Simulation summary

Formula	System	Functional	Al-Ru bond length (min) [Å]	Longest Al–Ru bond [Å]	Smallest bonded Al–Al distance [Å]	Maximum Al–Al bond length [Å]	Al(surface)-C(adsorbate) bond distance [Å]
bare RuAl (110) substrate	surface Al atom (bonded to 6 Ru and 3 Al, and to C of the adsorbate; 0.1 Å below the adsorbate-free surface's top heavy atom) beside intact adsorbed phenol, at a coverage of 1.00/nm²	r2SCAN+rVV10	2.46	2.65	2.83	2.96	2.33